* C2N3Ti5 (space group P-6m2): r2SCAN meta-GGA (remark: doubtful) electron-phonon resistivity at 300 K 116 uOhm cm
* Ga2MgSrZn (space group I-4m2), biaxial ε_∥ = -0.75%, (110) plane: r2SCAN meta-GGA (remark: without LO-TO splitting) highest-frequency Γ mode without LO–TO splitting 251 cm⁻¹
* B2MgS3Se (space group Cm), +2.25% biaxial strain parallel to (100), zero out-of-plane strain: HSE06 hybrid DFT mean nearest-neighbour distance 2.041 Å, minimum first-shell distance around Mg 2.547 Å, longest center-to-vertex distance in the Mg coordination polyhedron 2.672 Å
* Ba4CaSe5 (space group I4/mmm): DFT (PBEsol) C13 14.29 GPa, C33 96.02 GPa, C44 16.29 GPa, Poisson's ratio (Voigt–Reuss–Hill average) 0.260, polycrystalline longitudinal elastic wave velocity v_l 3.862 km s⁻¹, v_t (polycrystal) 2.200 km s⁻¹
* GeNi6Si2 (space group P-6): r2SCAN meta-GGA average DOS within approximately ±0.2 eV of the Fermi level 0.317 states/eV per atom
* MgMoRh2 (space group P4/mmm): TM formation energy per atom -0.3 eV per atom
* Ag2LiPdZr8 (space group I4/mmm), shear strain of +4.5% between the [100] and [001] directions: DFT (PBEsol) average DOS within approximately ±0.4 eV of the Fermi level 0.755 states/eV per atom, strain energy per atom 8.125 meV atom⁻¹, shear stress 2.888 GPa
* TaB (space group Cmcm): HSE06 hybrid DFT calculated bandgap energy 0.0 eV [measured: band gap 0 eV (a metal, no gap)]